{"formula": "m-HfO2(001), bare and reconstructed, then with O replaced by 2 F at 8.5 per nm²", "case": "recoil ejection of HfF from the surface, 6.349 eV recoil of HfF as a whole along the outward surface normal, 1 Hf-O and 5 Hf-F bonds to the surface, Hf 1.57 Å below the highest atom, 1.06 nm² cell, 0 K, single trajectory, departing fragment = kicked atoms plus any ligands still attached, minus any atoms that broke away", "xc": "r²SCAN molecular dynamics", "remark": "may be off, as the trajectory didn't conserve energy well", "magnetic moment within the departing fragment's atomic spheres at 23.04 fs [μ_B]": 0.00, "magnetic moment within the departing fragment's atomic spheres at 47.04 fs [μ_B]": 0.00, "magnetic moment within the departing fragment's atomic spheres at 77.04 fs [μ_B]": 0.00, "magnetic moment within the departing fragment's atomic spheres at 116.04 fs [μ_B]": 0.00, "magnetic moment within the departing fragment's atomic spheres at 167.04 fs [μ_B]": 0.00, "magnetic moment within the departing fragment's atomic spheres at 229.57 fs [μ_B]": 0.00}
{"formula": "α-cristobalite SiO2 (101) face, 4.9 single silanols per square nanometre, after adding 2.5 HCl units per square nanometre", "case": "recoil ejection of H3O from the surface, kick along the outward normal to the group H3O as a whole, which has no covalent bonds to the surface and whose O lies 0.99 Å below the highest atom, 1.63 nm² cell at 0 K, one trajectory after a recoil of 1.678 eV, the departing fragment being the kicked atoms with any ligands that hung on them, less any that have broken away", "xc": "r²SCAN molecular dynamics", "remark": "may be off, as the trajectory didn't conserve energy well", "magnetic moment within the departing fragment's atomic spheres at 119.89 fs [μ_B]": 0.00, "magnetic moment within the departing fragment's atomic spheres at 146.65 fs [μ_B]": 0.00, "magnetic moment within the departing fragment's atomic spheres at 179.56 fs [μ_B]": 0.00, "magnetic moment within the departing fragment's atomic spheres at 223.36 fs [μ_B]": 0.00}